1. Zr<sub>5</sub>Ge<sub>0.75</sub>Ga<sub>2.25</sub> (space group #193), random-alloy phase: DFT-r2SCAN mixing energy -10.2 meV per atom, interaction parameter Ω -0.144 eV per shared site, net spin magnetic moment per atom 0.05 μB/atom, crystal density 6.84 g/cm3, (V − V<sub>Vegard</sub>)/V<sub>Vegard</sub> -0.2 %
2. In(NO3)3 (space group Cc), Mg on In's site: DD-RSH-CAM (remark: further charges may be stable) (0/-) CTL above the VBM 2.69 eV, (0/-) CTL below the CBM 6.43 eV
3. alpha-trisilicon tetranitride (space group #159), barium substituting for silicon (BaSi), multiplicity 6, Wyckoff letter c, fractional position 0.08, 0.51, 0: DD-RSH-CAM E<sub>ZPL</sub> (electron capture, initial charge -1) 3.60 eV, lattice reorganization energy λ (e⁻ capture, initial q = -1) 1.06 eV, average phonon energy for electron capture in charge state -1 89 meV, Huang–Rhys factor (lower bound) for electron capture in the -1 charge state 11.9, classical ΔE<sub>b</sub> for nonradiative electron capture at charge -1 1.51 eV, emission peak energy for radiative electron capture in charge state -1 2.54 eV
4. (11-1) monoclinic PdZnF<sub>5</sub> surface (space group #15), terminated by Zn over 2 F: DFT-r2SCAN local moment on the palladium atoms nearest the surface 0.00 μ_B
5. RhSi3P3 (space group P21), (100) surface, ending in half a plane of Si over P, P, Si and Si, from the bulk band edges: DFT-HSE06 ionisation energy 5.69 eV
6. Cs2PdI2Br4 (space group I4/mmm), (100) surface, ending in 2 Br over Cs2PdI2: r2SCAN+rVV10 calculated surface electronic gap 0.64 eV
7. alpha-quartz germanium(IV) oxide (space group #152), vacancy–fluorine defect pair (VGe–FO): PBE0 (remark: F_O–v_Ge can rearrange into a lower defect; v_Ge can rearrange into a lower defect) E<sub>bind</sub> for F<sub>O</sub><sup>•</sup> + V<sub>Ge</sub>′ → (F<sub>O</sub>-V<sub>Ge</sub>)<sup>×</sup> (> 0 is attractive) 3.35 eV, E<sub>bind</sub> for F<sub>O</sub><sup>•</sup> + V<sub>Ge</sub>′′ → (F<sub>O</sub>-V<sub>Ge</sub>)′ (> 0 is attractive) 3.68 eV
8. (10-10) trigonal FeMg<sub>2</sub>BaH<sub>8</sub> surface (space group #164), terminated by MgH<sub>2</sub> over 2 H: DFT-r2SCAN outward displacement of the outermost H atoms relative to the slab centre 0.06 angstrom, outward displacement of the outermost Mg atoms relative to the slab centre -0.29 angstrom
9. ZrOS (space group P213), interstitial S, in the growth that favours it most: r2SCAN with HSE06 band edges formation energy for E<sub>F</sub> in the middle of the band gap 3.57 eV
10. MgCd3Te4 (space group P-43m), interstitial Te: r2SCAN+rVV10 with HSE06 band edges luminescence band width at 300 K for capture of an electron by the defect with charge +1 0.25 eV
11. UH12C8O6 (space group P-1), (001) surface, ending in half a plane of U over O: r2SCAN+rVV10 surface energy γ 0.93 J/m²
12. Sr2TeF2 (space group I4/mmm), S on F's site: r2SCAN with HSE06 band edges (remark: further charges may be stable) (0/-) CTL above the VBM 0.51 eV, (0/-) CTL below the CBM 2.61 eV
13. (10-10) trigonal Ti<sub>6</sub>N surface (space group #162), terminated by 2 Ti over Ti<sub>2</sub>N: DFT-r2SCAN mean in-plane tensile surface stress 2.9 N/m
14. hexagonal Zn<sub>2</sub>CuCa<sub>2</sub>P<sub>3</sub> (space group #194), oxygen substituting for phosphorus (OP), Wyckoff position 4f (1/3, 2/3, 0.07), most favorable growth conditions for the defect: r2SCAN with HSE06 band edges (remark: further charges may be stable) defect formation energy ΔH<sub>D</sub>,q (q = +1, E<sub>F</sub> = E<sub>V</sub>) 2.53 eV, defect formation energy ΔH<sub>D</sub>,q (q = -1, E<sub>F</sub> = E<sub>V</sub>) 2.71 eV
15. tetragonal Sn<sub>2</sub>Rh<sub>4</sub>Ni<sub>2</sub>B (space group #139), Ni–Rh exchange defect, charge: 0: DFT-r2SCAN energy cost of swapping two nearby atoms 0.17 eV
16. marcasite-type FeP2 (space group Pnnm), (010) surface, ending in P over Fe, from the bulk band edges: DFT-HSE06 electron affinity χ 4.80 eV
17. monoclinic AlTlGeS<sub>3</sub> (space group #11), aluminum vacancy (VAl), growth conditions giving the lowest defect formation energy: r2SCAN with HSE06 band edges (remark: further charges may be stable) formation energy for E<sub>F</sub> in the middle of the band gap 0.45 eV
18. rhombohedral AlZnSrBa (space group #160): r2SCAN+rVV10 E<sub>exfol</sub> 35.7 meV/Å^2, energy of exfoliation 158 meV per atom, monolayer density of states at the Fermi level 0.67 per eV per atom, work function difference ΔΦ between the two faces of the monolayer 0.03 eV, single-layer total magnetization 0.65 μB per formula unit
19. orthorhombic AlGa<sub>2</sub>N<sub>3</sub> (space group #44), magnesium substituting for aluminum (MgAl), growth conditions giving the lowest defect formation energy: r2SCAN with HSE06 band edges (remark: further charges may be stable) formation energy for E<sub>F</sub> in the middle of the band gap 0.99 eV
20. Mo<sub>0.967</sub>Si<sub>0.033</sub>Te<sub>2</sub> (space group #194), random-alloy phase: r2SCAN+rVV10 ΔE<sub>f</sub> -0.27 eV atom⁻¹
21. monoclinic dialuminum triselenide (Al<sub>2</sub>Se<sub>3</sub>) (space group #9), silicon substituting for aluminum (SiAl), Wyck. 4a, frac. coords. 0.16 0.4 0.49: r2SCAN with HSE06 band edges (+/-) CTL above the VBM 1.69 eV, (+/-) CTL below the CBM 1.21 eV
22. monoclinic strontium gallate (SrGa<sub>2</sub>O<sub>4</sub>) (space group #14), (100) facet, terminated by half a plane of O over half a plane of Sr, half a plane of O and O: DFT-r2SCAN surface energy γ 1.12 J/m²
23. (011) orthorhombic AlRu<sub>6</sub>Si<sub>5</sub> surface (space group #71), terminated by Si over Ru and Al and, on the other side, terminated by Ru over Si, Ru, Si and Ru: DFT-r2SCAN mean specific surface energy 2.49 J/m², average of the principal surface stresses (mean of both faces, tension positive) 1.9 N/m
24. (101) tetragonal BiAgF<sub>4</sub> surface (space group #123), terminated by F over F and AgBi, from the bulk band edges: DFT-HSE06 electron affinity χ 3.78 eV